{"compound": "outward diffusion of B at the stepped Ru(10-15) surface", "system": "1.0 B atoms/nm², from its most stable site up to 2.15 Å deep to that on the surface", "method": "RPBE + harmonic transition-state theory on rescaled rev-vdW-DF2 geometries and vibrations", "remark": "not checked against measurements; the highest saddle may be that of a move along the surface; the saddle leads to a state with a displaced host atom", "log10 of the rate coefficient in 1/s at 200 °C": 5.4, "log10 of the rate coefficient in 1/s at 300 °C": 6.7, "log10 of the rate coefficient in 1/s at 400 °C": 7.7}